- NaNiO2 (#14): DFT (r2SCAN) shortest distance between two atoms 1.902 Å
- Zr2Mo3Ge4 (#14): DFT (r2SCAN) shortest distance between two atoms 2.519 Å